Simulation summary

V2FeIr3 (space group Cmmm, no. 65) was studied in PET-OMat-S (machine-learned potential), where its mean atomic volume equals 13.4 Å3/atom.
Within GGA-PBEsol, ZrVMo2N4 (space group P2/m, no. 10) (P2/m ordered phase, 22% dissimilar pairs) is found to have a mean atomic volume of 10.0 Å3/atom.